Q: What does r2SCAN+rVV10 give for CsCuHfTe2S in Cmcm?
A: The Cs 5p electron count per atom (filled states) is 6.0, the occupied Cs 5p band center relative to the valence band maximum is -9.26 eV, the Cu 3d electron count per atom (filled states) is 9.7, the occupied Cu 3d band center relative to the valence band maximum is -2.62 eV, the Hf 5d electron count per atom (filled states) is 2.8 and the Te 5s electron count per atom (filled states) is 1.8.

Task: estimate the r2SCAN+U result for AgCuF4 in C2/c.
Answer: Ag 4d electron count per atom (filled states) 9.3, occupied Ag 4d band center relative to the valence band maximum -1.99 eV, Cu 3d electron count per atom (filled states) 9.1, occupied Cu 3d band center relative to the valence band maximum -2.97 eV, F 2p electron count per atom (filled states) 5.7 and occupied F 2p band center relative to the valence band maximum -3.10 eV

Q: What does r2SCAN give for MgCoGe in Pnma?
A: The Co 3d electron count per atom (filled states) is 8.1, the occupied Co 3d band center relative to the Fermi level is -1.69 eV, the Ge 4s electron count per atom (filled states) is 1.6, the occupied Ge 4s band center relative to the Fermi level is -9.17 eV, the Ge 4p electron count per atom (filled states) is 3.6 and the occupied Ge 4p band center relative to the Fermi level is -3.46 eV.

Q: What does r2SCAN give for FeHf5Te3 in Pnma?
A: The Fe 3d electron count per atom (filled states) is 6.8, the occupied Fe 3d band center relative to the Fermi level is -2.23 eV, the Hf 5d electron count per atom (filled states) is 3.1, the occupied Hf 5d band center relative to the Fermi level is -2.23 eV, the Te 5s electron count per atom (filled states) is 1.7 and the occupied Te 5s band center relative to the Fermi level is -12.07 eV.